ordered VS0.5Se1.5 [Pmn21] (-1.5% biaxial strain parallel to (001)) was studied in r2SCAN+rVV10, where its longest Se bond length in the first coordination shell equals 2.554 Å and its out-of-plane strain ε_⊥ for the (001) orientation equals 1.249 %. Within DFT-LDA, BiCu [Pmma] ((001)-plane biaxial strain: +2%, cell clamped out of plane) (remark: doubtful) is found to have a DOS within ~0.2 eV of E_F of 0.355 states/eV per atom.